DFT results

3C-SiC (F-43m), Ag on Si's site, 3C polytype, charge -2, spin 1/2, about C3v symmetry, nucleus: C with 4 Si at 1.87 to 1.91 Å, 2.9 Å from the atom with the most spin, mean of 3 alike by DD-PBE0 on HSE06 geometries => ¹³C Fermi contact term a 14.2 MHz, dipolar part of the ¹³C hyperfine interaction, (A∥ − A_iso)/2 3.39 MHz, Voronoi spin population of the atom 0.031 electrons
C (Fd-3m), B on C's site next to Si on C's site, charge 0, spin 1/2, about C3v symmetry, nucleus: C with 4 C at 1.53 to 1.55 Å, 4.2 Å from the atom with the most spin, mean of 3 alike by PBEsol on HSE06 geometries => ¹³C Fermi contact term a 4.08 MHz, dipolar part of the ¹³C hyperfine interaction, (A∥ − A_iso)/2 2.32 MHz, Voronoi spin population of the atom 0.015 electrons